Relaxed structures from a DFT study of these cases:
- S on Si's site with added H near the interface of HfO2/SiO2 on Si0.75Ge0.25(001) strained to Si
- S on Si's site near the interface of HfO2/SiO2 on Si0.75Ge0.25(001) strained to Si

They can include metastable forms and reference structures, such as a clean host or a free molecule. Learned potentials proposed many of the starting structures, and made any amorphous part.

A periodic cell (Ge22H4Hf33O130Si100), relaxed in r2SCAN:
289
Lattice="10.8885 0 0 0 10.8885 0 1.0626 -0.3853 38.1647" pbc="T T T"
O 2.841 2.77 0.079
O 8.309 8.141 0.127
Si 4.047 3.868 0.222
Si 9.475 9.276 0.2
Si 1.592 1.754 0.327
Si 1.997 7.064 0.293
Si 4.067 9.396 0.28
Si 7.203 6.986 0.401
Si 7.501 1.808 0.486
Si 9.141 3.578 0.485
Ge 2.825 0.062 1.543
Si 0.242 8.143 1.499
Si 8.513 0.057 1.634
Si 5.676 2.78 1.607
Si 3.068 5.512 1.637
Ge 5.586 8.186 1.629
Ge 8.301 5.395 1.733
Ge 0.065 2.76 1.764
Si 4.293 1.382 2.937
Ge 1.556 4.217 2.995
Si 9.806 6.796 2.961
Si 1.517 9.527 2.971
Ge 7.017 9.62 2.968
Si 6.913 4.097 3.134
Si 4.333 6.812 3.109
Si 9.764 1.299 3.174
Ge 8.4 8.166 4.346
Si 5.612 0.048 4.372
Ge 2.93 2.743 4.356
Si 8.344 2.719 4.427
Si 0.2 5.513 4.433
Si 2.909 8.204 4.37
Si 0.255 -0.04 4.47
Si 5.648 5.479 4.513
Si 1.587 1.373 5.801
Si 6.974 1.373 5.755
Si 4.256 4.112 5.785
Si 9.732 4.102 5.778
Si 7.039 6.837 5.822
Si 1.564 6.857 5.757
Si 9.736 9.525 5.776
Si 4.282 9.555 5.766
Ge 8.352 0.009 7.141
Ge 5.609 2.724 7.144
Si 2.962 0.048 7.164
Si 0.208 2.738 7.157
Ge 2.903 5.485 7.165
Si 8.407 5.479 7.169
Si 5.654 8.203 7.163
Ge 11.065 8.152 7.171
Si 9.739 1.376 8.525
Ge 6.997 4.127 8.54
Si 4.313 6.83 8.543
Ge 1.565 9.573 8.542
Si 4.289 1.377 8.585
Si 1.54 4.106 8.553
Si 9.719 6.804 8.6
Si 7.001 9.542 8.566
Si 5.68 0.034 9.937
Si 11.036 0.009 9.915
Ge 8.359 2.706 9.945
Si 2.944 2.79 9.907
Si 5.629 5.479 9.941
Si 8.356 8.189 9.945
Si 11.092 5.452 9.951
Ge 2.958 8.183 9.956
Si 1.569 1.377 11.154
Si 4.307 4.122 11.35
Si 9.703 4.113 11.287
Si 1.556 6.814 11.328
Si 6.979 6.837 11.291
Si 4.35 9.58 11.301
Si 7.001 1.35 11.389
Si 9.691 9.549 11.354
Si 2.944 0.087 12.502
Ge 11.057 2.652 12.55
Si 5.671 2.75 12.744
Si 2.971 5.535 12.701
Ge 8.333 5.481 12.694
Si 11.094 8.191 12.687
Si 8.326 -0.021 12.799
Ge 5.669 8.198 12.753
Ge 1.546 4.086 13.887
Si 1.657 9.618 13.862
Ge 4.265 1.328 14.068
Si 9.756 1.32 14.068
Si 9.738 6.858 14.082
Si 6.981 4.108 14.161
Si 4.227 6.907 14.188
Ge 7.029 9.523 14.356
Si 2.604 2.52 15.245
Si 10.905 5.22 15.239
Si 0.536 0.182 15.298
Si 8.703 2.971 15.326
Si 3.25 8.764 15.354
Si 5.051 10.393 15.42
Si 5.831 5.757 15.451
Si 8.245 7.834 15.63
O 1.535 1.395 15.763
O 9.807 4.105 15.805
O 7.054 6.751 15.891
H 0.789 5.824 16.345
O 3.055 3.31 16.588
O 8.164 2.197 16.663
O 11.175 10.233 16.694
H 5.278 -0.044 16.824
O 2.454 8.637 16.818
O 5.11 5.404 16.872
O 8.887 8.074 17.128
Si 1.26 9.357 17.675
Si 2.584 3.382 18.134
O 6.462 3.542 18.06
Si 7.849 2.712 18.164
O 1.058 3.973 18.241
O 10.022 5.906 18.166
Si 5.306 4.651 18.28
Si 9.774 7.496 18.367
O 11.205 8.251 18.386
O 9.216 3.463 18.658
O 2.677 1.903 18.754
O 3.818 4.223 18.801
Si 10.492 4.486 18.814
O 1.951 10.266 18.823
O 7.448 1.49 19.119
O 5.943 5.578 19.449
Si 2.054 0.751 19.681
O 8.992 7.734 19.796
O 11.44 1.267 20.046
O 6.655 10.066 20.141
Si 7.521 0.541 20.411
O 10.718 4.731 20.385
O 9.115 0.247 20.604
O 2.913 0.557 21.032
Si 6.379 5.185 20.962
Si 10.379 1.025 21.215
O 7.822 4.525 21.234
Si 9.186 7.986 21.39
Hf 5.989 8.794 21.471
O 5.275 4.152 21.589
O 6.375 6.655 21.67
O 10.358 8.947 21.748
O 7.061 1.209 21.8
O 3.241 5.749 21.82
Hf 9.706 4.456 21.991
O 4.138 8.222 22.041
O 10.021 2.41 22.058
O 9.312 6.574 22.242
O 7.846 8.567 22.218
O 2.844 3.131 22.319
Si 3.879 4.356 22.346
O 1.539 7.688 22.31
O 11.036 0.273 22.496
Si 3.003 7.176 22.528
O 5.381 10.271 22.733
Hf 3.138 1.024 22.942
O 11.282 4.805 23.304
Hf 0.684 9.226 23.285
O 2.575 9.946 23.448
Hf 7.571 6.629 23.494
Hf 6.569 0.842 23.69
O 4.892 1.948 23.739
O 1.582 1.805 23.89
O 3.83 4.59 24.005
O 6.46 4.999 23.976
Hf 10.426 1.531 24.116
O 8.85 4.856 24.11
O 8.399 1.973 24.162
O 3.336 7.197 24.204
O 5.869 7.607 24.2
Hf 1.837 3.819 24.33
Hf 4.428 9.185 24.285
O 11.452 7.819 24.819
Hf 10.42 6.024 24.892
O 8.721 7.444 24.947
O 10.626 10.593 24.892
O 6.212 10.139 25.047
Hf 5.029 5.913 25.14
O 3.707 0.326 25.215
Hf 7.492 3.597 25.169
O 10.99 3.063 25.415
O 1.37 5.47 25.624
O 6.571 1.662 25.701
Hf 4.531 2.188 25.876
O 2.707 3.001 26.055
O 5.577 4.001 26.086
Hf 2.146 7.307 26.168
O 3.706 8.762 26.187
O 6.69 6.261 26.479
O 3.749 6.012 26.665
O 8.593 9.759 26.68
O 9.78 5.985 26.766
Hf 6.809 -0.255 26.912
Hf 8.288 7.576 26.941
Hf 10.512 10.409 26.946
O 1.446 0.765 27.006
O 1.271 9.109 27.026
O 7.986 3.746 27.061
Hf 3.01 10.463 27.061
O 9.915 1.442 27.189
Hf 0.929 2.704 27.313
O 4.682 0.879 27.508
O 6.484 8.805 27.712
Hf 6.5 4.905 28.047
O 1.934 6.892 28.228
O 9.963 7.934 28.177
O 7.257 1.122 28.346
O 10.38 3.903 28.357
Hf 8.867 2.484 28.533
O 2.232 3.779 28.475
O 4.895 3.658 28.61
Hf 3.369 5.46 28.649
O 8.013 6.161 28.704
Hf 9.945 5.843 28.907
O 5.214 6.377 29.003
O 2.761 9.709 29.023
O 10.61 10.323 29.03
Hf 0.824 8.501 29.134
Hf 5.588 1.869 29.358
O 0.914 1.856 29.503
Hf 5.755 8.317 29.544
O 7.289 3.458 29.558
O 5.4 10.473 29.814
O 3.719 1.496 30.05
O 11.058 6.926 30.27
O 9.267 1.869 30.428
Hf 2.346 2.957 30.355
O 2.894 5.101 30.536
O 7.372 8.193 30.521
Hf 10.889 0.479 30.74
Hf 3.597 10.351 30.675
O 9.527 4.655 30.89
O 4.392 8.458 31.043
O 0.908 9.35 31.043
O 5.84 2.494 31.392
Hf 7.918 3.232 31.549
O 1.937 0.845 31.756
O 1.043 3.676 31.807
Si 10.565 4.492 32.109
Si 7.699 8.393 32.091
O 3.49 3.368 32.225
O 7.062 4.918 32.223
Hf 11.152 7.857 32.297
O 9.87 0.082 32.431
O 2.381 7.201 32.414
O 9.16 7.831 32.358
O 7.45 9.941 32.463
Hf 2.501 5.172 32.613
Si 4.822 2.59 32.667
O 7.794 1.694 32.783
O 11.222 5.801 32.777
O 6.487 7.58 32.906
O 3.201 9.826 32.854
O 4.252 1.105 33.037
Si 8.396 0.234 33.075
Si 2.738 0.465 33.144
O 4.711 5.931 33.092
Hf 4.042 7.939 33.114
O 9.741 3.575 33.206
Si 6.361 5.926 33.239
O 5.43 3.31 33.999
O 11.186 8.712 34.087
O 1.913 0.77 34.461
O 2.426 5.178 34.575
O 8.249 0.051 34.698
O 7.172 5.827 34.653
Si 9.964 3.423 34.869
O 3.403 7.592 34.97
O 11.493 2.875 35.204
O 8.773 2.494 35.408
O 9.625 4.903 35.41
O 9.247 7.459 35.392
O 3.475 2.534 35.477
Si 5.102 2.788 35.527
Si 10.746 8.127 35.517
Si 1.942 1.954 35.581
Si 8.476 6.049 35.609
Si 2.426 6.43 35.596
Si 7.791 1.227 35.708
O 6.179 1.554 35.661
O 11.807 6.961 35.877
O 5.437 3.783 36.778
O 10.807 9.202 36.766
O 1.848 1.266 37.044
O 2.836 5.858 37.066
O 7.864 5.974 37.112
O 8.114 0.763 37.212
H 5.783 9.585 37.239
H 10.703 3.63 37.333
O 4.016 7.912 37.968

A periodic cell (Ge22H5Hf33O130SSi99, charge -1), relaxed in r2SCAN:
290
Lattice="10.8885 0 0 0 10.8885 0 1.0626 -0.3853 38.1647" pbc="T T T"
O 2.844 2.756 0.048
O 8.314 8.121 0.102
Si 4.046 3.856 0.221
Si 9.474 9.262 0.202
Si 1.598 1.74 0.325
Si 1.998 7.051 0.295
Si 4.073 9.375 0.272
Si 7.206 6.971 0.403
Si 7.504 1.792 0.482
Si 9.145 3.559 0.478
Ge 2.833 0.045 1.532
Si 0.244 8.13 1.493
Si 8.511 0.04 1.631
Si 5.678 2.763 1.591
Si 3.066 5.496 1.634
Ge 5.589 8.17 1.628
Ge 8.307 5.377 1.726
Ge 0.071 2.746 1.759
Si 4.303 1.368 2.925
Ge 1.559 4.201 2.998
Si 9.813 6.777 2.954
Si 1.524 9.51 2.96
Ge 7.022 9.601 2.968
Si 6.916 4.07 3.119
Si 4.334 6.793 3.106
Si 9.769 1.28 3.166
Ge 2.944 2.726 4.347
Ge 8.406 8.143 4.339
Si 5.617 0.035 4.365
Si 8.345 2.698 4.418
Si 0.202 5.499 4.433
Si 2.91 8.188 4.365
Si 5.647 5.445 4.496
Si 0.264 10.831 4.458
Si 1.598 1.359 5.782
Si 6.985 1.351 5.755
Si 4.26 4.091 5.789
Si 9.728 4.085 5.77
Si 1.569 6.841 5.759
Si 7.038 6.802 5.795
Si 4.284 9.546 5.753
Si 9.752 9.5 5.763
Ge 8.376 -0.022 7.131
Si 0.229 2.731 7.128
Ge 5.62 2.7 7.145
Si 5.645 8.158 7.117
Si 2.967 0.043 7.159
Ge 2.903 5.47 7.169
Si 8.397 5.459 7.164
Ge 11.072 8.137 7.177
Si 9.789 1.353 8.492
Ge 6.983 4.124 8.546
Si 4.329 6.808 8.539
Si 7.018 9.461 8.503
Ge 1.575 9.566 8.543
Si 4.282 1.37 8.588
Si 1.55 4.075 8.554
Si 9.716 6.78 8.598
Si 5.697 -0.056 9.833
Si 11.066 0.006 9.934
Ge 8.396 2.675 9.872
Si 3.005 2.85 9.933
Si 11.087 5.432 9.947
Si 5.558 5.415 9.963
Ge 2.956 8.162 9.952
Si 8.352 8.155 9.955
Si 1.613 1.412 11.136
Si 7.049 1.245 11.215
Si 9.702 4.062 11.271
Si 1.525 6.822 11.329
Si 6.954 6.773 11.27
Si 4.404 9.535 11.27
Si 9.669 9.559 11.363
Si 4.413 4.02 11.466
H 6.071 2.202 11.783
Ge 3.078 0.153 12.51
Ge 11.08 2.643 12.554
Si 2.991 5.513 12.586
Ge 8.262 5.363 12.677
Ge 5.676 8.145 12.749
Si 11.063 8.197 12.691
Si 8.292 0.01 12.803
Ge 1.59 4.111 13.845
Si 1.671 9.63 13.86
Si 9.745 1.347 14.07
Si 9.692 6.796 14.074
Si 4.177 6.856 14.145
Si 4.271 1.264 14.309
Ge 6.986 9.525 14.341
S 6.249 2.109 14.393
Si 7.038 4.116 14.401
Si 10.996 5.255 15.245
Si 0.537 0.203 15.28
Si 2.596 2.554 15.262
Si 3.196 8.672 15.357
Si 8.86 3.026 15.453
Si 5.783 5.796 15.488
Si 4.975 10.258 15.521
Si 8.217 7.844 15.613
O 1.497 1.445 15.763
O 10.023 4.095 15.945
O 6.981 6.824 15.924
H 0.89 5.941 16.301
O 3.017 3.374 16.604
O 11.186 10.256 16.689
O 8.389 2.204 16.797
O 2.386 8.552 16.826
O 5.065 5.457 16.921
H 5.264 10.584 16.949
O 8.873 8.078 17.121
Si 1.245 9.358 17.666
O 6.555 3.622 18.008
Si 7.92 2.769 18.225
Si 2.61 3.397 18.159
O 10.051 5.943 18.181
O 1.105 4.019 18.338
Si 5.342 4.661 18.283
Si 9.754 7.526 18.366
O 11.159 8.316 18.435
O 2.686 1.901 18.743
O 9.251 3.526 18.813
O 3.884 4.171 18.838
O 1.977 10.26 18.807
Si 10.535 4.549 18.864
O 7.419 1.587 19.193
O 5.961 5.581 19.471
Si 2.068 0.743 19.66
O 8.958 7.74 19.806
O 0.566 1.259 20.039
O 6.654 10.106 20.153
Si 7.523 0.578 20.429
O 10.76 4.848 20.435
O 9.117 0.272 20.598
O 2.919 0.562 21.027
Si 6.379 5.198 20.984
Si 10.39 1.038 21.203
O 7.821 4.55 21.284
Si 9.177 7.997 21.392
Hf 5.99 8.815 21.464
O 5.279 4.161 21.612
O 6.364 6.673 21.688
O 7.079 1.217 21.838
O 3.243 5.761 21.826
O 10.348 8.96 21.752
O 10.039 2.427 22.049
Hf 9.716 4.477 21.991
O 4.143 8.236 22.061
O 7.837 8.583 22.224
O 2.842 3.141 22.323
O 9.311 6.597 22.266
O 1.541 7.703 22.309
Si 3.877 4.367 22.351
O 11.037 0.285 22.491
Si 3.003 7.187 22.533
O 5.379 10.282 22.741
Hf 3.14 1.03 22.93
O 11.283 4.816 23.322
Hf 0.681 9.237 23.281
Hf 7.567 6.637 23.499
O 2.573 9.959 23.452
Hf 6.569 0.845 23.709
O 4.89 1.953 23.749
O 1.587 1.81 23.892
O 3.826 4.599 24.011
O 6.459 5.006 23.986
Hf 10.428 1.54 24.107
O 8.85 4.868 24.124
O 8.405 1.985 24.173
O 3.33 7.204 24.21
O 5.865 7.611 24.221
Hf 1.837 3.824 24.336
Hf 4.427 9.19 24.286
O 11.452 7.83 24.82
Hf 10.418 6.037 24.895
O 10.621 10.603 24.89
O 8.715 7.456 24.957
Hf 5.027 5.918 25.147
O 6.213 10.138 25.056
O 3.711 0.326 25.225
Hf 7.496 3.606 25.172
O 10.993 3.062 25.419
O 1.366 5.477 25.635
O 6.573 1.665 25.712
Hf 4.531 2.191 25.879
O 2.708 3.005 26.061
O 5.577 4.004 26.093
Hf 2.144 7.313 26.169
O 3.704 8.765 26.192
O 6.689 6.263 26.488
O 3.746 6.016 26.669
O 8.592 9.766 26.689
O 9.778 5.991 26.771
Hf 6.806 -0.252 26.921
Hf 8.284 7.58 26.948
Hf 10.512 10.416 26.944
O 1.447 0.767 27.005
O 1.268 9.112 27.029
O 7.987 3.751 27.067
Hf 3.011 10.466 27.065
O 9.916 1.446 27.196
Hf 0.928 2.706 27.316
O 4.684 0.881 27.514
O 6.481 8.807 27.716
Hf 6.498 4.905 28.052
O 1.936 6.899 28.232
O 9.958 7.937 28.186
O 7.259 1.124 28.353
O 10.381 3.906 28.358
Hf 8.867 2.489 28.537
O 2.229 3.783 28.476
O 4.893 3.659 28.614
Hf 3.366 5.463 28.652
O 8.01 6.161 28.71
Hf 9.943 5.845 28.911
O 5.211 6.378 29.006
O 2.759 9.713 29.028
O 10.609 10.326 29.029
Hf 0.82 8.502 29.137
Hf 5.588 1.872 29.362
O 0.915 1.857 29.501
Hf 5.751 8.316 29.546
O 7.288 3.46 29.561
O 5.402 10.474 29.818
O 3.718 1.497 30.048
O 11.06 6.923 30.269
O 9.271 1.873 30.429
Hf 2.346 2.959 30.355
O 2.895 5.099 30.537
O 7.368 8.186 30.52
Hf 10.889 0.479 30.74
Hf 3.599 10.353 30.679
O 9.525 4.657 30.887
O 4.389 8.458 31.042
O 0.9 9.349 31.044
O 5.836 2.496 31.391
Hf 7.917 3.233 31.553
O 1.935 0.842 31.751
O 1.039 3.674 31.803
Si 10.561 4.489 32.108
Si 7.696 8.387 32.09
O 3.486 3.364 32.225
O 7.057 4.92 32.217
Hf 11.15 7.855 32.302
O 9.865 0.08 32.426
O 2.377 7.198 32.412
O 9.157 7.826 32.352
O 7.448 9.937 32.453
Hf 2.497 5.169 32.616
Si 4.818 2.587 32.668
O 7.787 1.687 32.771
O 11.219 5.798 32.776
O 6.484 7.577 32.906
O 3.196 9.821 32.851
O 4.25 1.097 33.023
Si 8.391 0.23 33.07
Si 2.734 0.461 33.142
O 4.708 5.929 33.088
Hf 4.037 7.935 33.119
O 9.734 3.57 33.199
Si 6.358 5.923 33.239
O 5.43 3.304 33.996
O 11.178 8.711 34.084
O 1.907 0.765 34.455
O 2.426 5.173 34.572
O 7.169 5.821 34.648
O 8.242 0.044 34.689
Si 9.96 3.415 34.868
O 3.397 7.585 34.966
O 11.491 2.868 35.187
O 8.766 2.485 35.392
O 9.62 4.897 35.399
O 9.241 7.452 35.377
O 3.471 2.528 35.456
Si 5.099 2.782 35.528
Si 10.738 8.122 35.518
Si 1.94 1.948 35.579
Si 8.472 6.043 35.611
Si 2.421 6.422 35.6
Si 7.787 1.217 35.707
O 6.175 1.545 35.651
O 11.799 6.95 35.858
O 5.436 3.78 36.769
O 10.806 9.194 36.761
O 1.848 1.257 37.035
O 2.828 5.847 37.061
O 7.86 5.965 37.107
O 8.12 0.747 37.2
H 5.788 9.556 37.224
H 10.697 3.601 37.317
O 4.023 7.891 37.951

A periodic cell (Ge22H5Hf33O130SSi99, charge -1), relaxed in r2SCAN:
290
Lattice="10.8885 0 0 0 10.8885 0 1.0626 -0.3853 38.1647" pbc="T T T"
O 2.843 2.774 0.043
O 8.317 8.137 0.095
Si 4.047 3.873 0.213
Si 9.477 9.279 0.194
Si 1.599 1.757 0.322
Si 2.002 7.068 0.294
Si 4.075 9.394 0.266
Si 7.208 6.989 0.397
Si 7.505 1.808 0.484
Si 9.147 3.576 0.475
Ge 2.835 0.065 1.527
Si 0.247 8.15 1.489
Si 8.519 0.057 1.628
Si 5.677 2.786 1.587
Si 3.073 5.513 1.631
Ge 5.595 8.193 1.621
Ge 8.309 5.397 1.72
Ge 0.073 2.764 1.756
Si 4.301 1.391 2.921
Si 9.813 6.8 2.949
Ge 1.564 4.218 2.99
Si 1.525 9.533 2.955
Ge 7.028 9.621 2.965
Si 6.915 4.096 3.114
Si 4.342 6.814 3.098
Si 9.773 1.298 3.164
Ge 2.938 2.743 4.349
Ge 8.412 8.166 4.343
Si 5.625 0.065 4.354
Si 8.341 2.717 4.405
Si 0.205 5.518 4.42
Si 2.918 8.212 4.351
Si 0.268 -0.038 4.46
Si 5.657 5.477 4.497
Si 9.727 4.101 5.748
Si 1.569 6.869 5.737
Si 4.293 9.575 5.732
Si 1.595 1.375 5.796
Si 6.989 1.375 5.753
Si 4.266 4.114 5.774
Si 7.047 6.83 5.808
Si 9.753 9.527 5.769
Ge 8.377 0.008 7.139
Ge 5.619 2.729 7.138
Si 11.072 2.732 7.125
Ge 2.906 5.498 7.139
Si 5.673 8.234 7.112
Si 2.985 0.052 7.154
Si 8.417 5.47 7.158
Ge 11.081 8.157 7.169
Si 9.736 1.39 8.542
Si 1.504 4.117 8.489
Ge 7.025 4.111 8.538
Si 4.316 6.889 8.475
Si 7.011 9.544 8.549
Ge 1.585 9.582 8.538
Si 4.32 1.362 8.582
Si 9.73 6.798 8.59
Si 2.909 2.807 9.805
Si 5.64 5.548 9.828
Si 11.063 0.014 9.918
Si 5.777 0.075 9.946
Si 11.092 5.442 9.948
Si 8.377 8.189 9.933
Ge 8.289 2.627 9.993
Ge 2.974 8.189 9.96
Si 1.591 1.419 11.136
Si 4.242 4.226 11.135
Si 9.693 4.067 11.246
Si 4.433 9.579 11.248
Si 1.576 6.798 11.337
Si 6.984 6.827 11.262
Si 9.729 9.532 11.355
Si 6.852 1.44 11.539
H 5.188 3.273 11.765
Ge 3.082 0.169 12.485
Ge 11.061 2.651 12.549
Ge 8.297 5.404 12.648
Si 8.322 0.005 12.69
Si 3.013 5.511 12.685
Ge 5.709 8.195 12.738
Si 11.122 8.175 12.704
Ge 1.612 4.036 13.87
Si 1.718 9.639 13.864
Si 9.754 1.267 14.034
Si 9.725 6.789 14.085
Si 4.285 6.879 14.167
Si 4.276 1.257 14.278
Ge 7.109 9.548 14.298
S 5.179 3.22 14.362
Si 7.104 4.177 14.374
Si 10.975 5.184 15.226
Si 0.523 0.15 15.298
Si 2.559 2.447 15.312
Si 3.295 8.73 15.34
Si 8.816 2.924 15.38
Si 5.908 5.859 15.538
Si 5.133 10.32 15.463
Si 8.287 7.889 15.636
O 1.398 1.422 15.852
O 9.95 4.03 15.864
O 7 6.97 16.038
H 0.844 5.835 16.321
O 2.973 3.309 16.629
O 8.257 2.156 16.721
O 11.187 10.157 16.681
O 2.499 8.604 16.817
O 5.122 5.489 16.929
H 5.391 10.689 16.887
O 8.986 8.132 17.12
Si 1.303 9.326 17.66
O 6.482 3.556 18.023
Si 7.864 2.724 18.178
Si 2.58 3.389 18.177
O 10.03 5.919 18.162
O 1.063 3.985 18.331
Si 5.32 4.657 18.28
Si 9.822 7.515 18.362
O 11.271 8.233 18.433
O 9.206 3.493 18.719
O 2.694 1.921 18.823
O 3.84 4.22 18.818
Si 10.488 4.512 18.836
O 1.991 10.267 18.797
O 7.433 1.526 19.159
O 5.967 5.546 19.478
Si 2.06 0.73 19.682
O 9.019 7.74 19.796
O 11.434 1.222 20.044
O 6.644 10.077 20.153
Si 7.511 0.551 20.424
O 10.696 4.789 20.412
O 9.101 0.242 20.628
Si 6.37 5.165 20.991
O 2.896 0.526 21.054
Si 10.379 1.01 21.219
O 7.809 4.515 21.302
Si 9.188 7.977 21.39
Hf 5.983 8.786 21.463
O 5.264 4.132 21.615
O 6.354 6.642 21.692
O 7.051 1.211 21.82
O 3.233 5.74 21.835
O 10.345 8.946 21.777
Hf 9.704 4.45 22.003
O 10.032 2.402 22.061
O 4.135 8.216 22.064
O 7.835 8.552 22.209
O 2.827 3.123 22.335
O 9.31 6.572 22.257
O 1.534 7.682 22.324
Si 3.866 4.345 22.359
O 11.038 0.268 22.507
Si 2.997 7.168 22.54
O 5.385 10.255 22.741
Hf 3.126 1.012 22.949
O 11.279 4.801 23.324
Hf 0.679 9.22 23.298
Hf 7.566 6.617 23.494
O 2.573 9.935 23.468
Hf 6.562 0.834 23.698
O 4.884 1.938 23.747
O 1.578 1.795 23.91
O 3.822 4.578 24.019
O 6.454 4.989 23.989
Hf 10.421 1.524 24.119
O 8.845 4.853 24.129
O 8.396 1.968 24.17
O 3.33 7.185 24.216
O 5.866 7.595 24.219
Hf 1.829 3.81 24.344
Hf 4.43 9.171 24.288
O 11.448 7.814 24.833
Hf 10.415 6.021 24.9
O 10.616 10.586 24.9
O 8.712 7.44 24.953
Hf 5.025 5.903 25.149
O 6.207 10.129 25.057
O 3.704 0.319 25.227
Hf 7.49 3.591 25.176
O 10.983 3.053 25.426
O 1.363 5.463 25.64
O 6.567 1.654 25.709
Hf 4.527 2.181 25.88
O 2.703 2.993 26.07
O 5.574 3.992 26.099
Hf 2.144 7.3 26.176
O 3.703 8.754 26.195
O 6.684 6.254 26.49
O 3.746 6.004 26.674
O 8.586 9.754 26.689
O 9.772 5.98 26.774
Hf 6.801 -0.26 26.92
Hf 8.281 7.57 26.945
O 1.44 0.755 27.011
O 1.268 9.103 27.033
Hf 10.506 10.401 26.953
O 7.983 3.741 27.069
Hf 3.007 10.456 27.065
O 9.909 1.433 27.198
Hf 0.925 2.695 27.322
O 4.68 0.873 27.515
O 6.475 8.8 27.716
Hf 6.496 4.898 28.055
O 1.936 6.89 28.236
O 9.959 7.932 28.18
O 7.253 1.117 28.353
O 10.376 3.897 28.361
Hf 8.863 2.479 28.538
O 2.225 3.776 28.482
O 4.889 3.655 28.62
Hf 3.366 5.454 28.657
O 8.008 6.157 28.712
Hf 9.94 5.838 28.912
O 5.211 6.371 29.011
O 2.757 9.706 29.029
O 10.605 10.317 29.036
Hf 0.82 8.495 29.139
Hf 5.584 1.864 29.364
O 0.911 1.85 29.503
Hf 5.75 8.311 29.548
O 7.286 3.453 29.562
O 5.399 10.47 29.821
O 3.714 1.491 30.05
O 11.056 6.918 30.27
O 9.267 1.867 30.432
Hf 2.342 2.952 30.36
O 2.891 5.093 30.542
O 7.369 8.189 30.52
Hf 10.886 0.473 30.745
Hf 3.595 10.347 30.68
O 9.523 4.653 30.887
O 4.386 8.453 31.042
O 0.902 9.343 31.046
O 5.834 2.491 31.391
Hf 7.914 3.228 31.554
O 1.932 0.839 31.754
O 1.036 3.668 31.807
Si 10.558 4.486 32.108
Si 7.696 8.385 32.09
O 3.482 3.359 32.228
O 7.055 4.916 32.215
Hf 11.149 7.85 32.302
O 9.863 0.078 32.432
O 2.376 7.193 32.413
O 9.156 7.822 32.353
O 7.447 9.933 32.461
Hf 2.495 5.164 32.62
Si 4.816 2.582 32.668
O 7.784 1.684 32.774
O 11.217 5.793 32.776
O 6.481 7.574 32.902
O 3.194 9.818 32.852
O 4.249 1.093 33.026
Si 8.389 0.228 33.076
Si 2.733 0.457 33.144
O 4.706 5.925 33.09
Hf 4.036 7.932 33.118
O 9.728 3.57 33.199
Si 6.356 5.92 33.238
O 5.431 3.303 33.993
O 11.18 8.714 34.08
O 1.907 0.765 34.457
O 2.424 5.176 34.576
O 7.171 5.822 34.645
O 8.24 0.047 34.696
Si 9.957 3.419 34.867
O 3.396 7.589 34.966
O 11.489 2.87 35.184
O 8.763 2.491 35.394
O 9.621 4.902 35.397
O 9.242 7.458 35.373
O 3.47 2.534 35.452
Si 5.098 2.788 35.526
Si 10.739 8.129 35.515
Si 1.939 1.952 35.577
Si 8.473 6.049 35.607
Si 2.419 6.428 35.602
Si 7.784 1.222 35.71
O 6.172 1.549 35.655
O 11.798 6.957 35.86
O 5.435 3.793 36.76
O 10.808 9.207 36.753
O 1.847 1.266 37.035
O 2.829 5.859 37.065
O 7.861 5.976 37.103
O 8.118 0.759 37.206
H 5.786 9.575 37.217
H 10.701 3.615 37.314
O 4.026 7.907 37.948
